Compound, System, Functional, Remark, Result
adsorbate-free Cu(111), "one impact of a neutral 50 eV Ar atom, incidence angle 55° from the surface normal, impact parameters 1.26 and 0.38 Å to two top-layer Cu atoms, slab at 0 K, depth measured from the topmost host atom, positive inward", r2SCAN molecular dynamics, "one trajectory, not a mean", "E_kin,slab(t = 26.1 fs) 0.16 eV; E_kin,slab(t = 30.7 fs) 2.43 eV; E_kin,slab(t = 41.4 fs) 7.36 eV; E_kin,slab(t = 56.2 fs) 9.48 eV; E_kin,slab(t = 71.5 fs) 8.91 eV; E_kin,slab(t = 86.8 fs) 5.63 eV"
fluorinated m-HfO₂(1̄11) (18.3 F/nm²), "one impact of a neutral 25 eV Ne atom, incidence along the surface normal, impact parameter 1.14 Å with respect to F at height 1.0 Å and 1.30 Å with respect to Hf at depth 0.5 Å, surface temperature 0 K, depth counted downward from the top host atom", r2SCAN molecular dynamics, "one trajectory, not a mean", "E_kin,slab(t = 0.8 fs) 0.00 eV; E_kin,slab(t = 5 fs) 0.00 eV; E_kin,slab(t = 9.3 fs) 0.06 eV; E_kin,slab(t = 13.9 fs) 2.03 eV; E_kin,slab(t = 19.1 fs) 5.23 eV; E_kin,slab(t = 24.7 fs) 4.37 eV"
Cl-Si(100)(2×1) with one Si-Cl bond on each dimer atom, "one impact of a neutral 50 eV Ar atom, impact at θi = 75°, aimed 0.97 Å off Cl lying 1.9 Å above the top and 0.70 Å off Cl lying 1.9 Å above the top, slab held at 0 K, depths counted downward from the highest host atom, negative above it", r2SCAN molecular dynamics, "one trajectory, not a mean", "E_kin,slab(t = 537.4 fs) 1.47 eV"
clean monoclinic ZrO₂(1̄11) surface, "one impact of a neutral 25 eV Ar atom, perpendicular impact on a slab at 0 K, lateral offsets of 0.79 Å from O lying 1.2 Å below the uppermost host atom and 1.61 Å from Zr lying 1.2 Å below it, depth negative above that atom", r2SCAN molecular dynamics, "one trajectory, not a mean", "E_kin,slab(t = 1.2 fs) 0.00 eV; E_kin,slab(t = 7.1 fs) 0.00 eV; E_kin,slab(t = 13 fs) 0.00 eV; E_kin,slab(t = 18.9 fs) 0.03 eV; E_kin,slab(t = 25 fs) 0.66 eV; E_kin,slab(t = 31.7 fs) 5.65 eV"
clean MgO(100) surface, "one impact of a neutral 50 eV Ar atom, normal incidence (polar angle 0°), impact parameter 0.1 Å to the highest atom (O), 0.09 Å to top O and 0.10 Å to Mg 2.1 Å below the top, slab temperature 0 K, depths below the host's topmost atom, negative above", r2SCAN molecular dynamics, "one trajectory, not a mean", "E_kin,slab(t = 0.8 fs) 0.00 eV; E_kin,slab(t = 5 fs) 0.00 eV; E_kin,slab(t = 9.2 fs) 0.02 eV; E_kin,slab(t = 13.5 fs) 0.80 eV; E_kin,slab(t = 18.6 fs) 9.52 eV; E_kin,slab(t = 27.3 fs) 21.49 eV"
bare (0001) surface of β-Si₃N₄ in a reconstructed form, "one impact of a neutral 25 eV H atom, perpendicular impact on a slab at 0 K, lateral offsets of 1.78 Å from N lying 0.8 Å below the uppermost host atom and 0.46 Å from Si lying 1.9 Å below it, depth negative above that atom", r2SCAN molecular dynamics, "one trajectory, not a mean", "E_kin,slab(t = 5.2 fs) 1.15 eV; E_kin,slab(t = 6.2 fs) 1.46 eV; E_kin,slab(t = 10.2 fs) 1.22 eV; E_kin,slab(t = 15.2 fs) 0.86 eV; E_kin,slab(t = 20 fs) 0.76 eV; E_kin,slab(t = 23.8 fs) 0.71 eV"
α-cristobalite SiO₂(101) bearing 4.9 single silanols per nm² plus 2.5 added HCl per nm², "one impact of a neutral 25 eV Ar atom, incident along the normal, aimed at a point 0.1 Å from the highest Si atom, on a line that passes 1.16 Å from H 0.5 Å above the top and 0.81 Å from O 0.1 Å below the top, slab at 0 K, depths below the host's highest atom, negative above it", r2SCAN molecular dynamics, "the total energy wasn't well conserved; one trajectory, not a mean", "E_kin,slab(t = 1.2 fs) 0.00 eV; E_kin,slab(t = 7.1 fs) 0.00 eV; E_kin,slab(t = 13 fs) 0.00 eV; E_kin,slab(t = 19 fs) 0.07 eV; E_kin,slab(t = 26.3 fs) 2.68 eV; E_kin,slab(t = 27.6 fs) 3.99 eV"
clean TiN(100) surface, "one impact of a neutral 5 eV Cl atom, polar angle 0°, impact parameter 1.08 Å relative to the outermost N and 1.12 Å relative to Ti 0.2 Å below the top, 0 K, depth referenced to the highest host atom (negative above)", r2SCAN molecular dynamics, "one trajectory, not a mean", "E_kin,slab(t = 1.3 fs) 0.00 eV; E_kin,slab(t = 10.8 fs) 0.13 eV; E_kin,slab(t = 20.3 fs) 0.41 eV; E_kin,slab(t = 34.3 fs) 1.37 eV; E_kin,slab(t = 58.7 fs) 1.81 eV; E_kin,slab(t = 75.8 fs) 1.90 eV"
adsorbate-free Ru(0001), "one impact of a neutral 25 eV Cl atom, normal incidence, impact parameters 0.77 Å to top-layer Ru and 1.30 Å to Ru at depth 2.0 Å, slab at 0 K, depth measured from the topmost host atom, positive inward", r2SCAN molecular dynamics, "one trajectory, not a mean", "E_kin,slab(t = 114.4 fs) 3.61 eV; E_kin,slab(t = 156.4 fs) 5.89 eV"
"Si0.5Ge0.5(100)-(2×1), with one Cl on each dimer atom", "one impact of a neutral 50 eV Ar atom, incident at 75° from the normal, on a line that passes 1.96 Å from Cl 2.0 Å above the top and 1.78 Å from Cl 1.9 Å above the top, slab at 0 K, depths below the host's highest atom, negative above it", r2SCAN molecular dynamics, "one trajectory, not a mean", "E_kin,slab(t = 137.9 fs) 1.71 eV; E_kin,slab(t = 178.7 fs) 1.45 eV; E_kin,slab(t = 514.7 fs) 1.29 eV"
GaN(0001) at an Cl coverage of 3/4 relative to the outermost Ga atoms, "one impact of a neutral 15 eV Ar atom, incidence along the surface normal, impact parameter 1.42 Å with respect to Cl at height 1.8 Å and 0.16 Å with respect to Ga at depth 0.1 Å, surface temperature 0 K, depth counted downward from the top host atom", r2SCAN molecular dynamics, "one trajectory, not a mean", "E_kin,slab(t = 46.4 fs) 4.51 eV; E_kin,slab(t = 63.1 fs) 7.13 eV; E_kin,slab(t = 127.7 fs) 4.75 eV; E_kin,slab(t = 150.1 fs) 5.88 eV; E_kin,slab(t = 169.8 fs) 5.37 eV; E_kin,slab(t = 209.1 fs) 5.20 eV"